r2SCANh gives PdCd₇P₁₆ in P1 a calculated band gap with spin-orbit coupling of 0.65 eV, a density of 4.25 g/cm³ and an energy above competing phases of 73 meV/atom.
HSE06 predicts that Ba₂Sr₂HfZr₃O₁₂ in Pc has a calculated band gap with spin-orbit coupling of 5.08 eV.
r2SCANh gives AuSc₃₁Se₃₂S₁₆ in C2/m a calculated band gap with spin-orbit coupling of 1.55 eV, a density of 4.13 g/cm³ and an energy above competing phases of 19 meV/atom.
HSE06 predicts that CuTi₈Sn₇F₄₈ in P4/mmm has a calculated band gap with spin-orbit coupling of 1.26 eV.
HSEsol gives Ba₂₃HgSb₈(BO₃)₈ in Cm a calculated band gap with spin-orbit coupling of 0.48 eV, a density of 5.17 g/cm³ and an energy above competing phases of 50 meV/atom.
r2SCANh gives AgBi₈Sc₇(BO₃)₁₆ in P1̄ a calculated band gap with spin-orbit coupling of 1.73 eV and an energy above competing phases of 15 meV/atom.
r2SCANh predicts that Cu₁₆ZnGa₆TiB₈S₃₂ in P4̄ has a calculated band gap with spin-orbit coupling of 1.16 eV, a density of 4.24 g/cm³ and an energy above competing phases of 17 meV/atom.
HSE06 predicts that InTi8Sn7F48 in P4/mmm has a calculated band gap with spin-orbit coupling of 2.20 eV.
HSE06 gives Li3MgBeAl7Sb4Te8 in P1 a calculated band gap with spin-orbit coupling of 1.71 eV.
r2SCANh predicts that Y8SnTa3O21 in C2 has a calculated band gap with spin-orbit coupling of 2.44 eV, a density of 6.48 g/cm³ and an energy above competing phases of 47 meV/atom.
r2SCANh gives CuGa₁₄TaN₁₆ in Pmm2 a calculated band gap with spin-orbit coupling of 1.15 eV, a density of 6.53 g/cm³ and an energy above competing phases of 88 meV/atom.
HSE06 predicts that K₂LaTh₅O₁₁N in P2₁/m has a calculated band gap with spin-orbit coupling of 3.82 eV and an energy above competing phases of 44 meV/atom.
HSE06 gives InGa₅Al₂N₈ in I4̄m2 a calculated band gap with spin-orbit coupling of 3.02 eV.
HSE06 predicts that PbMg₂₄Zn₇O₃₂ in Pm3̄m has a calculated band gap with spin-orbit coupling of 3.58 eV.
r2SCANh predicts that Cu₁₆B₁₆PoS₃₁ in P2 has a calculated band gap with spin-orbit coupling of 2.19 eV, a density of 4.33 g/cm³ and an energy above competing phases of 32 meV/atom.
B3LYP gives Ca₁₅Sn₁₆RuO₄₈ in R3 a calculated band gap with spin-orbit coupling of 2.11 eV, a density of 5.09 g/cm³ and an energy above competing phases of 27 meV/atom.
HSEsol gives TlAg16Al7B8Se32 in P-4 a calculated band gap with spin-orbit coupling of 1.93 eV, a density of 5.73 g/cm³ and an energy above competing phases of 21 meV/atom.
HSE06 gives K₄YSb₃Te₈ in P4₃32 a calculated band gap with spin-orbit coupling of 1.56 eV.
HSE06 gives Zn₅Al₃CrTa₃N₁₂ in Pc a calculated band gap with spin-orbit coupling of 1.70 eV.
HSE06 predicts that KZn₈GaAl₁₀S₂₄ in P1 has a calculated band gap with spin-orbit coupling of 4.10 eV and an energy above competing phases of 30 meV/atom.
HSE06 gives LiAg3Mg4Zn4Al4O16 in P1 a calculated band gap with spin-orbit coupling of 2.66 eV.
HSE06 gives GeSi₁₅C₁₆ in Pm a calculated band gap with spin-orbit coupling of 2.98 eV.
HSE06 predicts that CuMg₃₀GaV₁₆O₇₂ in P3 has a calculated band gap with spin-orbit coupling of 2.04 eV.
HSE06 predicts that Ba₁₆W₇ReO₃₉N in Cm has a calculated band gap with spin-orbit coupling of 2.80 eV, a density of 7.26 g/cm³ and an energy above competing phases of 24 meV/atom.